Simulation summary

We ran HSE06 on Pt at the Zr position (Pt(Zr)) in monoclinic ZrO2 (charge -3, spin 1/2, about C1 symmetry, nucleus: O with 2 Zr at 1.97 to 2.06 Å and 1 Pt at 2.21 Å, 2.21 Å from the atom with the most spin) (remark: this charge is never the stable one) and found that its p-orbital spin population in the atom's PAW sphere is 0.052 electrons. When a Si atom (bonded to 4 F, and to O of the surface) of intact adsorbed SiF4 on amorphous HfO2 with a surface fluorine density of 6.7 nm⁻² (0.84 nm⁻² coverage) is calculated with r2SCAN ΔSCF on r2SCAN+rVV10 geometries (remark: its lab check passed, but had no case like this; one small patch, and a learned potential made the glass; the surface is metastable, as it has a lower form; a bond of the surface opens), the Si 2p3/2 core ionization energy (relative to the vacuum level of the surface with no adsorbate, calibrated using one experimental peak) is 109.47 eV. We ran r²SCAN on a Ga atom (bonded to 5 O; 2.38 Å from the defect) at interstitial H (charge +1; as a hydroxyl; nearest metals Ga at 2.4 Å, Ga at 2.4 Å, Ga at 2.8 Å, Ga at 3.0 Å and Ga at 3.3 Å) in amorphous Ga2O3 (remark: not checked against measurements; a learned potential made the glass; without the cell's charged background, about 0.2 eV higher per unit of positive charge; with the core hole its sign may differ) and found that its Ga 1s BE shift (initial state only) vs. mean Ga BE of the defect-free film is 0.14 eV and its defect-induced initial-state shift in the Ga 1s binding energy of the same atom is 0.20 eV. When wurtzite AlN doped with 33.3% Y on the cation sites ((0001) film, in-plane biaxial strain -3%, a single quasi-random Al32Y16N48 configuration, best (lowest) unconstrained path found for reversing P in 48 f.u.) is calculated with r2SCAN+rVV10, the saddle-point volume per cation site is 24.98 Å³, the transition-state c/a ratio is 1.688 and the calculated band gap (at the transition state) is 3.11 eV. When V at an Ru lattice site, (0001)⟨11-20⟩ edge dislocation, in hexagonal Ru (P63/mmc, hexagonal) (Burgers vector b = 1/3⟨11-20⟩, dislocation line ∥ ⟨1-100⟩, glide plane (0001), defect spacing along the line 9.3 Å) is calculated with RPBE on PBEsol geometries (remark: the same calculation in r2SCAN missed its lab check in other metals), the defect–dislocation interaction energy, with attraction counted as positive is 0.36 eV. We ran LAK on r2SCAN geometries on a Zn atom (bonded to 4 O at 1.93 to 2.09 Å) (the higher in coupling of 2 such) in amorphous Ga-Zn oxide (Ga:Zn = 1:2) (defect-free, quenched sample 7) (remark: such values missed their lab check; a learned potential made the glass) and found that its ⁶⁷Zn C_Q is 16.4 MHz. When Al-doped m-ZrO2 (P21/c), 12.5 cat% Al, with 3.12% compensating O vacancies (epitaxially strained to the (001) plane of the polar phase at 0% biaxial strain, in its own lowest-energy orientation, single Zr28Al4O62 SQS) is calculated with r2SCAN+rVV10, the ECN(Al) is 5.4, the mean bond length around Al is 1.922 angstrom, the ECN(Zr) is 6.4, the mean bond length around Zr is 2.130 angstrom, the ECN(O) is 3.2 and the mean bond length around O is 2.097 angstrom. We ran PBEsol on the Mg impurity on the (110) surface of cubic Mo (Im-3m, cubic) (unreconstructed vicinal (5 4 -1) surface, steps along [1-11], terrace width 11.5 Å, one Mg per 8.1 Å of step length, Mg substituting for a surface-layer Mo atom in the middle of the terrace) and found that its Δz above the unrelaxed top layer of the terrace is 0.42 angstrom and its shortest Mg-Mo interatomic distance is 2.85 angstrom.